Within PBEsol+SOC, CrCl2 (Cmc21) (remark: not the ground state) is found to have a net magnetic moment μ of 1.3 μ_B/atom.
Within WC, hexagonal MnAl6Pb2 (No. 189) is found to have a net magnetic moment μ of 0.1 μ_B/atom.
Within r2SCAN, rhombohedral V4IrNi3 (No. 166) (remark: doubtful) is found to have a net magnetic moment μ of 0.3 μ_B/atom.
Within MS-PBEl, MgVO2 (C2/m) is found to have a net magnetic moment μ of 0.0 μ_B/atom.
Within PBEsol, monoclinic Li4CrFe3O8 (No. 10) ((001) in-plane biaxial strain of -0.8%) is found to have a net magnetic moment μ of 0.4 μ_B/atom.
tetragonal Mn2PtPdNi2 (No. 123) (at 2 GPa) was studied in LDA (VWN), where its net magnetic moment μ equals 1.4 μ_B/atom.
Within v2-sregTM, tetragonal FeCoPt2 (No. 123) is found to have a net magnetic moment μ of 1.4 μ_B/atom.
orthorhombic Fe8Co3Pt2Ni3 (No. 38) ((100)-plane biaxial strain: +1.6%, cell clamped out of plane) was studied in PBEsol, where its net magnetic moment μ equals 1.8 μ_B/atom.
tetragonal Sc3CoIn2 (No. 123) (at 10 GPa) was studied in WC, where its net magnetic moment μ equals 0.0 μ_B/atom.
Within PBEsol, monoclinic Fe3Mn2Pt4Ni3 (No. 10) (remark: not the ground state) is found to have a net magnetic moment μ of 1.5 μ_B/atom.
Within TM, tetragonal YCr2Si2 (No. 139) ((001) in-plane biaxial strain of +1%) is found to have a net magnetic moment μ of 0.0 μ_B/atom.
Within r2SCAN, cubic MnS2 (No. 227) (constrained to the TiS2 lattice) is found to have a net magnetic moment μ of 1.0 μ_B/atom.
MnTa2Se4 (C2/m) was studied in PBEsol, where its net magnetic moment μ equals 0.6 μ_B/atom.
Within LAK, monoclinic BiCrBr6 (No. 5) is found to have a net magnetic moment μ of 0.4 μ_B/atom.
Within LDA, trigonal Na2MoF6 (No. 162) ((10-10)-plane biaxial strain: +1.5%, cell clamped out of plane) is found to have a net magnetic moment μ of 0.2 μ_B/atom.
trigonal Re3VS6Se2 (No. 156) was studied in r2SCAN, where its net magnetic moment μ equals 0.3 μ_B/atom.
Within AM05, monoclinic CoMnVS4 (No. 8) (parallel magnetic moments) is found to have a net magnetic moment μ of 0.2 μ_B/atom.
CrFe4Rh (F-43m) (+2.25% biaxial strain in the (001) plane) was studied in vdW-DF2 (remark: doubtful), where its net magnetic moment μ equals 0.9 μ_B/atom.
Within SCAN+rVV10, rhombohedral Mn2O3 (No. 148) ((0001)-plane biaxial strain: -3%, cell clamped out of plane) is found to have a net magnetic moment μ of 1.6 μ_B/atom.
CrN (I4/mmm) (-2% biaxial strain in the (110) plane) was studied in PBEsol, where its net magnetic moment μ equals 0.0 μ_B/atom.
orthorhombic CrAg2 (No. 63) (constrained to the CrPt2 lattice) was studied in SOGGA, where its net magnetic moment μ equals 1.3 μ_B/atom.
trigonal Cs2LiCrH6 (No. 164) (constrained to the Rb2LiCrH6 lattice) was studied in PBEsol, where its net magnetic moment μ equals 0.3 μ_B/atom.
Within HSE06, cubic Mn8C (No. 225) is found to have a net magnetic moment μ of 3.7 μ_B/atom.
Within PBEsol, tetragonal Ti2CrPt9 (No. 123) ((110) in-plane biaxial strain of -1%) is found to have a net magnetic moment μ of 0.3 μ_B/atom.
Within r2SCAN, Co2Pd2Ni3 (Cm) (+1.5% shear strain between [010] and [100]) is found to have a net magnetic moment μ of 1.0 μ_B/atom.
Within rVV10, tetragonal CoIr4Zn (No. 123) (constrained to the CoPt4Zn lattice) is found to have a net magnetic moment μ of 0.2 μ_B/atom.
Within WC, Cs2MnF2Br4 (I4/mmm) is found to have a net magnetic moment μ of 0.3 μ_B/atom.
Within v2-sregTM, hexagonal CsEuTe2 (No. 194) (+2.4% strain applied along the [0001] axis) is found to have a net magnetic moment μ of 1.5 μ_B/atom.
orthorhombic FePd3Au (No. 63) was studied in r2SCAN+rVV10, where its net magnetic moment μ equals 0.8 μ_B/atom.
Within r2SCAN, tetragonal FeGeAl (No. 107) is found to have a net magnetic moment μ of 0.3 μ_B/atom.
tetragonal YMn2Co2 (No. 139) ((110) in-plane biaxial strain of +1%) was studied in r2SCAN (remark: doubtful), where its net magnetic moment μ equals 0.0 μ_B/atom.
Within HSE06, orthorhombic MnFe8Ni3 (No. 47) (at 5 GPa) is found to have a net magnetic moment μ of 2.5 μ_B/atom.